With HSE, we obtain for CaSn₂O₃ (space group Pnma, No. 62) a theoretical bandgap of 2.42 eV. Calculations on SrRh₂Ga₅ (space group Immm, No. 71) with r²SCAN yield an electrical resistivity of a square nanowire 8 nm wide at 300 K (r2SCAN, with any SOC correction) of 47.3 micro-ohm cm, a τ_Drude(300 K) of 4.64 fs, a phonon-limited resistivity at 77 K from the Ziman formula (r2SCAN, including any spin-orbit correction) of 9.36 micro-ohm cm, a plasma energy ħω_p (r2SCAN) of 4.93 eV, a phonon-limited TCR at 300 K (r2SCAN, including any SOC correction) of 0.343 % per K and a r2SCAN electrical resistivity anisotropy ratio (max/min, including any SOC correction) of 1.46. With r²SCAN, we obtain for the Sc₄TaN₅(31-2) surface (space group C2/m, No. 12) a work function Φ of 2.17 eV. With HSE, we obtain for BaH2 (space group Pnma) a theoretical bandgap of 3.83 eV. Calculations on Cu₂ZnSiSeS₃ (space group P1, No. 1) with r2SCAN+rVV10 yield a mean atomic volume of 18.4 Å3/atom. Calculations on monoclinic double perovskite Lu₂NiMnO₆ with r2SCAN+U yield a mean free path at which the normalized cumulative κ_ph reaches 0.5 at 300 K in r²SCAN+U BTE calculations of 66.0 nm and a 4-phonon to total scattering rate ratio τ_4ph⁻¹/τ_tot⁻¹ for heat-carrying modes (phonon BTE, r2SCAN+U, 300 K) of 9.4 %. Calculations on BaCu₂Ge (space group R-3m, No. 166) with r²SCAN yield a mean atomic volume of 22.0 Å3/atom. With r2SCAN+U, we obtain for cubic spinel calcium ferrite a net spin moment of 0.00 μB/atom. Calculations on Zn₄OTe₃ (space group P-43m, No. 215) with Boltzmann equation in the hybrid HSE06 yield a relative coherence contribution to the lattice thermal conductivity at 300 K (BTE, HSE06) of 4.92 %, a lattice thermal conductivity anisotropy ratio κ_max/κ_min at 300 K (BTE, HSE06) of 1.00, a lowest principal lattice thermal conductivity (LTC) at 300 K from an HSE06 phonon BTE calculation of 3.03 W/(m K), an average phonon linewidth-to-frequency ratio at 300 K from the Boltzmann transport equation with HSE06 of 2.66 %, an average lattice thermal conductivity at 300 K from the Boltzmann transport equation (HSE06) of 3.03 W/(m K) and an average lattice thermal conductivity at 300 K for a grain size of 20 nm (HSE06) of 1.38 W/(m K). Calculations on Gd₂CoSn₆ (space group Cmmm, No. 65) with Meep, on r2SCAN yield a wire grid polarizer contrast ratio at 248 nm of 25.9 dB and a pass-axis transmittance of the wire grid at 248 nm of 50 %. With r2SCAN, from the Fermi surface, we obtain for Y₃AgAl₃ (space group C2/m, No. 12) an average plasma frequency of 2.47 eV. With r²SCAN, we obtain for Ti₄C₃ (space group C2/m, No. 12) a transport spin polarization (negative if minority spins dominate) of 0.00 %, a smallest principal plasma frequency of 2.77 eV, a plasma frequency maximized over polarization directions of 3.57 eV, a ρλ of 17.8 10⁻¹⁶ Ω m², a resistivity times electron mean free path along the axis where the product is smallest of 14.2 10⁻¹⁶ Ω m² and a resistivity scaling figure of merit ρ_0 × λ (worst axis) of 23.5 10⁻¹⁶ Ω m². With r2SCAN+U, we obtain for K₂Fe₄O₇ (space group P-31m, No. 162) a ρ of 4.26 g/cm³ and a formation energy ΔE_cp relative to the most competing phases of -5 meV/atom. With r2SCAN+U, we obtain for the layered LCO(10-17) surface (no spin) a γ_surf of 1.48 J m⁻². With r2SCAN, of the electrons alone, at long wavelengths, we obtain for Bi₃SbTe₆ (space group P2₁/m, No. 11) a birefringence Δn of 1.056 and a refractive index n of 4.565. Calculations on HfTi3C4 (space group R-3m) with r²SCAN yield a G-modulus of 189 GPa and an elastic modulus of 455 GPa. With GGA-PBEsol, we obtain for SrBi₃O₆ (space group R-3, No. 148) a net spin moment of 0.00 μB/atom. Calculations on Ca₂Au₁₀Bi₃ (space group R3m, No. 160) with r2SCAN+rVV10 yield an enthalpy of formation of -0.33 eV per atom. With r²SCAN, we obtain for the Hf₂Zn(107) surface (space group I4/mmm, No. 139) a work function Φ of 3.94 eV. Calculations on ScAlCO (space group P6₃mc, No. 186) with Boltzmann equation in r2SCAN yield an off-diagonal share of the lattice thermal conductivity at 300 K from r2SCAN Boltzmann transport of 0.59 %, a κ_L,max/κ_L,min (r2SCAN, 300 K) of 1.17, a r2SCAN phonon thermal conductivity κ_ph in the direction of poorest heat conduction at 300 K of 23.81 W/(m K), a r2SCAN average phonon linewidth-to-frequency ratio at 300 K of 0.9 % and a direction-averaged lattice contribution to the thermal conductivity at 300 K from Boltzmann transport theory at the r2SCAN level of 26.45 W/(m K). With r2SCAN+U, we obtain for Lu2Mn2O7 (space group Fd-3m) a mean free path at which the normalized cumulative κ_ph reaches 0.5 at 300 K in r²SCAN+U BTE calculations of 90.0 nm and a 4-phonon to total scattering rate ratio τ_4ph⁻¹/τ_tot⁻¹ for heat-carrying modes (phonon BTE, r2SCAN+U, 300 K) of 14.5 %. Calculations on Ca₃Au (space group Pnma, No. 62) with G0W0@r2SCAN yield an inelastic lifetime τ of 2 eV electrons in the G0W0 approximation of 3.4 fs, a λ_IMFP of electrons at an energy of 2 eV (G0W0) of 0.5 nm, a λ_IMFP of electrons at an energy of 5 eV (G0W0) of 0.13 nm, a hot-hole lifetime at 2 eV (G0W0) of 1.9 fs and a hole IMFP at 2 eV (G0W0) of 0.6 nm. With r²SCAN, we obtain for the (110) surface of Nb3Al2 (space group P4/mbm) a γ_surf of 2.56 J m⁻². Calculations on Fe5Al6 (space group I4/mmm) with r²SCAN yield a G-modulus of 100 GPa and an elastic modulus of 236 GPa. With r²SCAN, we obtain for hexagonal gadolinium indate a G-modulus of 62 GPa and an elastic modulus of 163 GPa. With r2SCAN+rVV10, we obtain for Na₂Pt(OH)₆ (sodium hexahydroxyplatinate) (space group R-3, No. 148) a G-modulus of 20 GPa and an elastic modulus of 50 GPa. Calculations on the WC-type ZrSe(20-21) surface with r²SCAN yield a γ_surf of 1.53 J m⁻². With r²SCAN, we obtain for Hf₂Ti₃C₄ (space group C2/m, No. 12) a mean atomic volume of 12.3 Å3/atom. With r²SCAN, we obtain for Y₂Ni₂Al (space group Immm, No. 71) a mean linear thermal expansion coefficient at 300 K within the full quasi-harmonic approximation (r2SCAN) of 13.6 ×10⁻⁶ K⁻¹, a lowest linear thermal expansion coefficient in any direction at 300 K (r2SCAN) of -2.5 ×10⁻⁶ K⁻¹ and a highest linear thermal expansivity over all directions at 300 K from r2SCAN of 25.3 ×10⁻⁶ K⁻¹. Calculations on Tm6MnSn2S14 (space group P3) with r²SCAN yield a mean atomic volume of 21.3 Å3/atom. Calculations on CoTi₃Se₆ (space group R-3, No. 148) with r²SCAN yield a CIELAB chroma of 3, a L* value of 66, a CIE a* of 1, a b* component in CIE L*a*b* color space of 3, a lowest of the three principal plasma energies of 0.97 eV and an ω_p,mid/ω_p,max (principal values) of 0.95. With r2SCAN+U, we obtain for zircon-type thulium vanadate (temperature: 300) a maximum directional κ_L at 300 K from the r2SCAN+U phonon Boltzmann transport equation of 8.38 W/(m K), an average lattice thermal conductivity of the isotopically pure crystal at 300 K (BTE, r2SCAN+U) of 7.43 W/(m K), a 4-phonon to total scattering rate ratio τ_4ph⁻¹/τ_tot⁻¹ for heat-carrying modes (phonon BTE, r2SCAN+U, 300 K) of 6.5 %, a mean free path at which the normalized cumulative κ_ph reaches 0.5 at 300 K in r²SCAN+U BTE calculations of 30.0 nm, a lattice thermal conductivity along the a axis at 300 K from the Boltzmann transport equation with r2SCAN+U of 6.95 W/(m K) and a κ_lat,b (300 K, BTE, r²SCAN+U) of 6.95 W/(m K).